First-principles data

α-cristobalite SiO2(101) with 4.9 Q³ silanols/nm², O atom (in Cl2HOSi; bonded to H and Si; accepting an H bond from O, donating an H bond to O) of the adsorbed product of the step O-SiCl3* + H2O → O-SiCl2(OH)* + HCl (earlier: SiCl4 binds at O-H and loses Cl as HCl), adsorbed at an areal density of 0.61/nm² by HSE06 ΔSCF on r2SCAN+rVV10 geometries (remark: its lab check passed, but had no case like this; the product may have lower forms) => oxygen 1s ionisation energy referred to the adsorbate-free surface's vacuum level after calibration against a single measured line 538.53 eV, O 1s binding energy shift relative to the substrate peak 0.58 eV